Computed values

Task: estimate the unimolecular rate theory on r2SCAN-D4//PBE0-D3(BJ) result for gaseous Nb(N(CH3)2)5 (10 Pa in 100 Pa of N2) (remark: the same calculation in ωB97M-V missed its lab check on main-group rates).
Answer: log10 of an upper bound on the total one-step unimolecular decomposition rate in s⁻¹ at 100 °C -3.6, log10 of an upper bound on the total one-step unimolecular decomposition rate in s⁻¹ at 200 °C 0.0, log10 of an upper bound on the total one-step unimolecular decomposition rate in s⁻¹ at 300 °C 2.4, log10 of an upper bound on the total one-step unimolecular decomposition rate in s⁻¹ at 400 °C 4.3 and lower bound on the temperature at which the total one-step unimolecular decomposition rate reaches 0.01 s⁻¹ 140 °C

Q: What does r2SCAN give for an O atom (bonded to 1 In and 2 Ga; 3.26 Å from the defect) at an O vacancy (charge 0; the missing O was bonded to 2 Ga and 1 Zn; nearest metals Ga at 2.3 Å, Zn at 2.7 Å, Ga at 3.1 Å, Ga at 3.2 Å and Zn at 3.5 Å) in amorphous InGaZnO4 (a-InGaZnO4) (remark: such values missed their lab check; a learned potential made the glass; includes a lasting rearrangement of the glass)?
A: The ¹⁷O C_Q is 4.01 MHz and the η (EFG) is 0.72.